crystal	symmetry	case	method	remark	result
cubic ZnRh2Ge	No. 225	neutral Ge on the Zn site (GeZn), 32-atom cell	DFT (r2SCAN)	-	D(E) averaged from about 0.4 eV below to about 0.4 eV above EF 0.544 states/eV per atom
trigonal InGeTe3	No. 162	two-dimensional structure, 1 layer	DFT (LDA)	doubtful: it includes the strain energy of another functional's geometry	formation energy from the elements -0.12 eV/atom
triclinic Cu4Ge2S2Te3Se	No. 1	-	PET-OMat-S (machine-learned potential)	-	transverse elastic wave velocity in the polycrystal 1.997 km s⁻¹; elastic Debye temperature θD 232.6 K
ScNi2Al2	P4/nmm	(100) surface, 5.7 Å film	HSE12s	-	calculated band gap Eg 0.00 eV
ZrPt4Hg3Au	Fmm2	-	DFT (r2SCAN)	-	average nearest-neighbor distance around Hg (CN = 12) 2.961 angstrom
PtBiSb	P213	(001) surface, 9.9 Å film	hybrid DFT (HSE06)	-	calculated band gap Eg 0.00 eV
orthorhombic RuZr4N2	No. 63	Sc atom occupying a Zr lattice site (ScZr) (next to 2 N and 2 Ru), 1 in 16	PET-MAD-S 1.6 (machine-learned potential)	-	ΔE_sub 0.17 eV
tetragonal SnRh2Y	No. 139	-	DFT-PBEsol	-	softest optical mode frequency at q = 0 (negative if unstable) 124.9 cm-1
tetragonal Cu2CoRu	No. 123	(110) slab, 5.3 Å film	DFT (r2SCAN)	doubtful: the cell isn't fully relaxed	workfunction 4.54 eV
tetragonal Ta3Se12I	No. 128	-	hybrid DFT (HSE06)	doubtful: the cell's symmetry or starting geometry may have kept it from a lower structure	calculated band gap Eg 0.51 eV
orthorhombic GeSi6C	No. 25	Sn atom occupying a Si lattice site (SnSi) (site 1 of 6), 1 in 48	r2SCAN+SOC	-	D(E) averaged from about 0.4 eV below to about 0.4 eV above EF 0.059 states/eV per atom
triclinic RhY3Si3	No. 2	Bi atom occupying a Si lattice site (BiSi) (next to 1 Rh, 1 Si and 7 Y), 1 in 12	optB88-vdW	-	D(E) averaged from about 0.4 eV below to about 0.4 eV above EF 0.572 states/eV per atom
monoclinic LuLa3Te2SeS	No. 6	-	DFT (r2SCAN)	-	D(E) averaged from about 0.4 eV below to about 0.4 eV above EF 0.471 states/eV per atom; Hill shear modulus 33.50 GPa; VRH-averaged elastic modulus E 86.30 GPa; enthalpy of mixing ΔH_mix from the P2/m end members La4Te2SeS and Lu4Te2SeS 11.90 meV per atom; Poisson's ratio (Voigt–Reuss–Hill average) 0.288; polycrystalline longitudinal sound velocity 4.043 km s⁻¹
trigonal Ru2NaRb3O8	No. 164	-	DFT (r2SCAN)	-	largest local magnetic moment (spin contribution) 1.103 μ_B
AuInSn	F-43m	(110) surface, 11.7 Å film	r2SCAN+SOC	-	D(E) averaged from about 0.2 eV below to about 0.2 eV above EF 0.432 states/eV per atom
Zr3GeSi	C2/m	-	TM	-	D(E) averaged from about 0.4 eV below to about 0.4 eV above EF 0.718 states/eV per atom
Ca4PdN2	Cmcm	-	DFT (r2SCAN)	-	cell parameter a 3.668 angstrom; lattice parameter b 12.09 angstrom; c lattice constant 12.32 angstrom
orthorhombic Ca5Si2Bi	No. 69	-	DFT (LDA)	-	D(E) averaged from about 0.4 eV below to about 0.4 eV above EF 0.355 states/eV per atom
Sc6Sb5Te	C2/m	(010) surface, 18.5 Å film	DFT-PBEsol	-	surface formation energy 1.23 J/m²
LiSr3IrO6	R-3c	Pd substituting for Ir, 1 in 4	DFT-PBEsol	-	D(E) averaged from about 0.4 eV below to about 0.4 eV above EF 0.294 states/eV per atom; spin polarisation of the electronic states near the Fermi level -50.13 %; net magnetic moment of the simulation cell (spin only) 6.999 μ_B; largest local magnetic moment (spin contribution) 1.045 μ_B
hexagonal SnCa3Sr3Si2	No. 190	-	PET-MAD-S 1.6 (machine-learned potential)	-	cell volume per atom 31.8 Å³ per atom
tetragonal Ga2Ti	No. 141	(001) slab, 12.1 Å film	HSEsol	-	calculated band gap Eg 0.00 eV
Ta2Mo2CN	P-3m1	-	DFT-PBEsol	-	cell volume per atom 12.9 Å³ per atom
zinc tetracyanidoborate (ZnB2C8N8)	-	neutral vacant C site (VC) (site 2 of 2) in a sheet, 19-atom cell	DFT (r2SCAN)	-	net magnetic moment of the simulation cell (spin only) 2 μ_B